the isolated neutral Mn–Y diatomic system (lowest electronic state found, relative to the separate atoms) was studied in scalar-relativistic Hartree-Fock (remark: not checked against measurements), where its energy relative to the separated atoms at R = 1.2 Å equals 48.23 eV, its energy relative to the separated atoms at R = 1.3 Å equals 32.79 eV, its energy relative to the separated atoms at R = 1.4 Å equals 23.16 eV, its energy relative to the separated atoms at R = 1.5 Å equals 16.52 eV, its energy relative to the separated atoms at R = 1.6 Å equals 12.15 eV and its energy relative to the separated atoms at R = 1.8 Å equals 6.873 eV. One H2 molecule in amorphous SiOCN with 11% H (modelled as Si40O40N18C10H14) (at one cell's bottleneck, in a ring of 11 Si, 5 N and 6 O atoms, centred 1.84 Å from the nearest atom of the undisturbed glass, closest contact H to H 1.86 Å, at the transition state) was studied in r²SCAN+rVV10 (remark: the glass is a bond-switching model; one of the path's saddles is unconfirmed, so the barrier may be too low), where its molecular Bader charge equals 0.01 e, its bond length of the molecule equals 0.746 Å, its maximum atomic displacement of the glass equals 0.12 Å and its deformation energy of the glass equals 0.01 eV. Within PBE0-D3(BJ)//ωB97X-D3(BJ), the gas-phase reaction CoCp2 + Si(OH)(NH2)3 → Co(OSi(NH2)3)Cp + CpH (second reactant: a molecular model of a silanol on nitride; surface modeled: silicon nitride) (remark: not checked against measurements; the new group bends back onto the metal, which a surface may not allow; a ground state's spin is unsure) is found to have a 298 K reaction enthalpy of 45.1 kJ/mol. Nb on Sc's site in L12 Al3Sc in Pm-3m was studied in DFT (PBEsol) (remark: not checked against measurements), where its trace of the relaxation volume tensor equals -6.5 Å³, its rate of change of formation energy with (001) in-plane biaxial tensile strain equals 58 meV/% and its strain derivative of the defect formation energy under uniaxial tension along [100] equals 24 meV/%. Within r²SCAN+rVV10//rev-vdW-DF2, CHC adspecies on the Si termination of tetragonal WSi$_2$(112) (remark: the same calculation in rev-vdW-DF2 missed its lab check) is found to have an energy of formation from CH$_4$(g) and H$_2$(g) of 2.64 eV. Cl atom loss from gas-phase BCl$_2$I⁻ to give BClI⁻ was studied in ωB97M-V//ωB97X-D3(BJ) (remark: not checked against measurements), where its dissociation energy at 0 K equals 4.07 eV. An O atom (bonded to 4 In; to 3 In without the defect; 3.41 Å from the defect) at interstitial H (charge +1; as a hydroxyl; nearest metals In at 2.6 Å, In at 2.8 Å, In at 2.9 Å, In at 3.2 Å and In at 3.3 Å) in In$_2$O$_3$ (amorphous) was studied in HSE06 on r²SCAN geometries (remark: such values missed their lab check; a learned potential made the glass; the sign means little, as η is near 1), where its ¹⁷O quadrupolar coupling constant C_Q equals 3.13 MHz. Within hybrid DFT (HSE06), a Ru interstitial defect (Ru$_{i}$) in monoclinic HfO$_2$ (charge +2, spin 1, about Ci symmetry, nucleus: O with 1 Ru at 2.00 Å and 3 Hf at 2.18 to 2.21 Å, 2.0 Å from the atom with the most spin, mean of 2 alike) (remark: the ground state is unsure) is found to have an isotropic part of the ¹⁷O hyperfine tensor of -3.15 MHz, a uniaxial hyperfine constant b of the oxygen-17 nucleus (A∥ = a + 2b) of -4.71 MHz, an e²qQ/h for ¹⁷O of -3.28 MHz, a quadrupole asymmetry parameter of 0.68, a ∫(ρ↑ − ρ↓) dV over the atom's Voronoi cell of 0.059 electrons and a PAW-sphere s spin population of the atom of 0.001 electrons. the Σ9 (114)[1-10] symmetric tilt grain boundary in bcc Ta was studied in DFT (r2SCAN) (remark: may depend on the cell's size), where its site-to-nucleus distance of the largest interstitial site equals 2.11 Å. Within transition-state theory on optB88-vdW//r²SCAN+rVV10, the reaction O-H* + WCl5 → O-WCl4* + HCl at a full inhibitor layer of bis(dimethylamino)dimethylsilane (bound by SiMe2(NMe2)2 + H* → SiC4H12N* + C2H7N; 2.1 per nm²) on a-SiO$_2$ with an OH site density of 4.1 sites/nm² (1.45 nm² cell, gas at 10 Pa) (remark: not checked against measurements; an unconfirmed saddle; one patch of a glass that a learned potential made; the slab has a lower form; with estimated vibrations) is found to have a log10 of the net rate per site in s⁻¹ at 250 °C, for this reaction in the absence of competing ones of -0.1, a log10 of the net rate per site in s⁻¹ at 400 °C, for this reaction in the absence of competing ones of -0.1 and a log10 of the net rate per site in s⁻¹ at 550 °C, for this reaction in the absence of competing ones of -0.1. gaseous InCl(NH2)2 (name: diamidochloroindium) was studied in ωB97X-D3(BJ), where its Hirshfeld charge on In equals 0.69 e, its Hirshfeld charge on Cl equals -0.30 e and its sum of Hirshfeld atomic charges within each amido ligand equals -0.20 e. Within transition-state theory on optB88-vdW//r²SCAN+rVV10 (no better than guessing on published processes), the initial uptake of trimethylaluminium with no inhibitor on bare Ru(0001) vs. a-Al$_2$O$_3$ (7.2 OH/nm²) (precursor at 10 Pa) (remark: r2SCAN+rVV10 missed its lab check on sticking probabilities; first steps on ideal surfaces, not a film's selectivity; one patch of a glass that a learned potential made; the slab has a lower form; this approach missed its lab check on selectivity; uptake on Ru(0001) may be too high) is found to have an orders of magnitude by which uptake on Ru(0001) is faster than on Al$_2$O$_3$ at 150 °C of 0.0, an orders of magnitude by which uptake on Ru(0001) is faster than on Al$_2$O$_3$ at 250 °C of 0.0 and an orders of magnitude by which uptake on Ru(0001) is faster than on Al$_2$O$_3$ at 350 °C of 0.0. Within r²SCAN+rVV10, an O atom (bonded to C; one of 4 alike) of intact adsorbed Cr(CO)6 on bare NiAl (110) substrate (coverage 1.08 per nm²) (remark: at best metastable, as a reacted form is lower) is found to have an internuclear distance of the oxygen-carbon bond of 1.14 Å and a Δz above the uppermost heavy atom of the adsorbate-free surface of 4.7 Å. Within CCSD(T)//ωB97X-D3(BJ), the gas-phase dissociative electron attachment e⁻ + MoO2Cl(OMe) → MoOCl(OMe) + O⁻ (remark: not checked against measurements; some of this molecule's thresholds have a large triples correction) is found to have a thermodynamic energy threshold E$_{thr}$ at 0 K of 5.04 eV. Within RPBE on rescaled r²SCAN geometries, an unsupported (11$\bar{2}$0) film with a thickness of 1.35 nm, made of Ru in P6$_3$/mmc (10 atomic layers) (remark: not checked against measurements) is found to have an E − E$_{bulk}$ per atom at 0 K of 0.397 eV per atom and an excess energy per unit nominal surface area at 0 K of 3.11 J m-2. Within DFT (r2SCAN), an ordered alloy with scandium at a site fraction x = 1/4 on the aluminum sublattice of AlN in P6$_3$mc (wurtzite structure, neutral Al3ScN4 cell of symmetry P3m1, Sc fills whole (0001) planes, in shear on (10-10) along [-12-10], other stresses relaxed) is found to have a shear stress based on instantaneous area at a shear strain γ of 1.4% of 1.50 GPa, a shear stress based on instantaneous area at a shear strain γ of 3.5% of 3.73 GPa, a shear stress based on instantaneous area at a shear strain γ of 7% of 7.16 GPa, a shear stress based on instantaneous area at a shear strain γ of 10.5% of 10.1 GPa, a shear stress based on instantaneous area at a shear strain γ of 14% of 12.2 GPa and a shear stress based on instantaneous area at a shear strain γ of 17.5% of 13.6 GPa. Within r²SCAN+rVV10//rev-vdW-DF2, the reaction cyclo[CH(SiH2)CHCHCHCH]* → cyclo[CH(SiH)CHCHCHCH]* + H* on Si-terminated TiSi(210) (axes b < c < a) (remark: the same calculation in rev-vdW-DF2 missed its lab check) is found to have a forward barrier E$_a$,fwd, referenced to the adsorbed reactant of 0.37 eV. Within scalar-relativistic Hartree-Fock, the isolated neutral C–Au diatomic system (lowest electronic state found, head-on collision, by centre-of-mass energy) (remark: not checked against measurements) is found to have a closest-approach distance at 3 eV of 1.498 Å, a closest-approach distance at 10 eV of 1.300 Å, a closest-approach distance at 30 eV of 1.091 Å, a closest-approach distance at 100 eV of 0.859 Å, a closest-approach distance at 300 eV of 0.660 Å and a closest-approach distance at 1000 eV of 0.4527 Å. Within LAK on r²SCAN geometries, Ca-doped InGaZnO$_4$ (R3m, 25% of Zn sites substituted, 3.1×10²¹ cm⁻³) (crystal with Ga and Zn in separate layers, periodic array of neutral dopants, at the undoped r2SCAN lattice, no spin-orbit coupling) (remark: not checked against measurements) is found to have a change in VBM energy due to doping, with the host atom cores as reference of -0.254 eV, a spectral weight retained by the valence band edge of 78 %, a Ca-projected weight of the valence-band edge of 1.8 %, a shift of the conduction band minimum on doping, referenced to the host atomic cores of 0.150 eV, a retained spectral weight at the conduction band minimum (CBM) of 93 % and a Ca share of the CB edge of 0.9 %. Within r²SCAN + T-matrix and Boltzmann transport, Sn incorporated on the P sublattice (Sn$_{P}$) in zinc-blende InP (charge -1, no free-carrier scattering, 1e20 defects/cm³) (remark: this method missed its lab check on dopants that give free carriers; the defect's scattering is probably a little low) is found to have an average defect scattering rate of 0.5 THz phonons from the force-constant difference alone of 0.022 ns⁻¹, an average defect scattering rate of 1 THz phonons from the force-constant difference alone of 0.57 ns⁻¹, an average defect scattering rate of 1.5 THz phonons from the force-constant difference alone of 15 ns⁻¹, an average defect scattering rate of 2 THz phonons from the force-constant difference alone of 63 ns⁻¹ and an average defect scattering rate of 3 THz phonons from the force-constant difference alone of 39 ns⁻¹. Within a collision-limit estimate on PBE0-D3(BJ), the gas-phase reaction Ga(NEt2)3 → Ga(NEt2)2 + NEt2 (remark: not checked against measurements) is found to have an upper bound on log10(k∞/s⁻¹) at 200 °C of -11.3, an upper bound on log10(k∞/s⁻¹) at 300 °C of -5.7 and an upper bound on log10(k∞/s⁻¹) at 400 °C of -1.8. a Si dangling bond (backed by three Si) with added NH2 near the interface of HfO2 on Si(001) (0.6 Å into the Si from interface 1, the upper (001) face of Si against HfO2) was studied in DFT (r2SCAN) (remark: one site in one model; the passivant also bonds to other atoms; this method missed its lab check), where its N-H bond length, charge state 0 equals 1.014 Å, its N-H stretch harmonic vibrational frequency in the 0 charge state equals 3501 1/cm, its anharmonic ν̃(N–H) stretch, charge state 0 equals 3350 1/cm, its harmonic ν(N-D) at q = 0 equals 2558 1/cm and its anharmonic N-deuterium stretching vibrational frequency in the 0 charge state equals 2477 1/cm. gas-phase abstraction from ZrCl$_4$ by SiCl$_3$ to form ZrCl$_3$ and SiCl$_4$ was studied in ωB97X-D3(BJ), where its q$_{Hirshfeld}$(Zr) in product 1 equals 0.58 e, its Si-Cl distance (new bond, second product) equals 2.02 Å, its second-product Mayer bond order for the newly created Si–Cl bond equals 1.25 and its Hirshfeld charge on Si in the second product equals 0.34 e. C incorporated on the Zr sublattice (C$_{Zr}$) in monoclinic O$_2$Zr (neutral, C relaxed off the site, like an interstitial beside a vacancy, 1e20 defects/cm³) was studied in HSE06 (partly with r²SCAN force constants) + T-matrix and Boltzmann transport (remark: the same calculation in r2SCAN missed its lab check; the host's anharmonic force constants fit less well than usual), where its average defect scattering rate of 1.5 THz phonons from the force-constant difference alone equals 9.4 ns⁻¹, its average defect scattering rate of 2 THz phonons from the force-constant difference alone equals 38 ns⁻¹, its average defect scattering rate of 3 THz phonons from the force-constant difference alone equals 190 ns⁻¹, its average defect scattering rate of 4 THz phonons from the force-constant difference alone equals 170 ns⁻¹, its average defect scattering rate of 6 THz phonons from the force-constant difference alone equals 190 ns⁻¹ and its average defect scattering rate of 8 THz phonons from the force-constant difference alone equals 220 ns⁻¹. Cd incorporated on the Si sublattice (Cd$_{Si}$) in 4H-CSi in P6$_3$mc (4H polytype, hexagonal (h) Si site, charge -2, no free-carrier scattering, 1e20 defects/cm³) was studied in PBEsol (partly with r²SCAN force constants) + T-matrix and Boltzmann transport (remark: the same calculation in r2SCAN missed its lab check on dopants that give free carriers; the defect's scattering is probably a little low; from a small supercell, whose images affect the defect strongly), where its average defect scattering rate of 2 THz phonons from the force-constant difference alone equals 0.085 ns⁻¹, its average defect scattering rate of 3 THz phonons from the force-constant difference alone equals 0.47 ns⁻¹, its average defect scattering rate of 4 THz phonons from the force-constant difference alone equals 1.9 ns⁻¹, its average defect scattering rate of 6 THz phonons from the force-constant difference alone equals 38 ns⁻¹, its average defect scattering rate of 8 THz phonons from the force-constant difference alone equals 120 ns⁻¹ and its average defect scattering rate of 12 THz phonons from the force-constant difference alone equals 73 ns⁻¹. A Zn atom (bonded to 4 O at 1.92 to 2.04 Å) in amorphous InGaZnO4 of low density (5.53 g/cm³) (defect-free, quenched sample 2) was studied in HSE06 on r²SCAN geometries (remark: such values missed their lab check; a learned potential made the glass), where its ⁶⁷Zn NQCC (C_Q) equals 17.7 MHz. An H atom (neighbours Ga at 1.74 Å (which has 4 O), In at 1.91 Å (5 O); nearest O at 2.52 and 2.55 Å) at an O vacancy holding one H (charge +1; as H on metal; the missing O was bonded to 2 In and 1 Ga; nearest metals Ga at 1.6 Å, In at 2.2 Å, In at 2.6 Å, In at 3.2 Å and In at 3.6 Å) in amorphous phase of In-Ga-Zn-O with 3:1:1 cation stoichiometry was studied in LAK on r²SCAN geometries (remark: such values missed their lab check, which had only other elements; a learned potential made the glass), where its ²H quadrupole coupling constant C_Q equals 0.058 MHz and its η (EFG) equals 0.39. gaseous CoO (10 Pa in 100 Pa of N2) was studied in unimolecular rate theory on PBE0-D3(BJ) (remark: the same calculation in ωB97M-V missed its lab check on main-group rates), where its lg(k$_{upper}$ / s⁻¹) at 100 °C, one-step unimolecular decomposition, sum over channels equals -42.8, its lg(k$_{upper}$ / s⁻¹) at 200 °C, one-step unimolecular decomposition, sum over channels equals -32.4, its lg(k$_{upper}$ / s⁻¹) at 300 °C, one-step unimolecular decomposition, sum over channels equals -25.5 and its lg(k$_{upper}$ / s⁻¹) at 400 °C, one-step unimolecular decomposition, sum over channels equals -20.8. Within LDA on r²SCAN+rVV10 geometries, w-Al$_{0.917}$In$_{0.083}$N with a 180° domain wall on (11$\bar{2}$0) (the armchair inversion boundary, one random arrangement of 240 sites) (remark: not checked against measurements) is found to have an E$_{DW}$ of 300 mJ/m² and a mean barrier for sideways motion of the flat domain wall by one step of 303 mJ/m². Within DFT (r2SCAN), a Zn atom (bonded to 4 O; 3.48 Å from the defect) at an O vacancy (charge 0; the missing O was bonded to 1 In and 2 Ga; nearest metals In at 1.4 Å, Ga at 2.0 Å, Ga at 2.5 Å, Zn at 3.5 Å and Ga at 3.5 Å) in amorphous phase of In-Ga-Zn-O with 2:3:1 cation stoichiometry (remark: not checked against measurements; a learned potential made the glass; with the core hole its sign may differ) is found to have a Zn 1s BE shift (initial state only) vs. mean Zn BE of the defect-free film of -0.21 eV and an initial-state Zn 1s core-level binding energy shift relative to the same atom in the defect-free structure of 0.09 eV. The reaction Zn* + 2 F* + 2 Htfac(g) → Zn vacancy + Zn(tfac)2(g) + 2 HF(g) (tfac = trifluoroacetylacetonate) at a top Zn atom (originally bonded to 4 F and 1 O) on fluorinated wurtzite ZnO (10$\bar{1}$0) surface with an F coverage of 11.9 nm⁻² (1.34 nm² cell) was studied in ωB97M-V//r²SCAN+rVV10 (remark: r2SCAN+rVV10 missed its lab check on which materials etch; the surface is metastable, as it has a lower form), where its overall reaction energy per atom removed equals 1.44 eV. Within scalar-relativistic CCSD(T), the isolated neutral Ca–Ru diatomic system (lowest electronic state found, head-on collision, by centre-of-mass energy) (remark: not checked against measurements) is found to have a closest-approach distance at 1 eV of 1.794 Å, a closest-approach distance at 3 eV of 1.649 Å, a closest-approach distance at 10 eV of 1.464 Å, a closest-approach distance at 30 eV of 1.265 Å, a closest-approach distance at 100 eV of 1.018 Å and a closest-approach distance at 300 eV of 0.803 Å.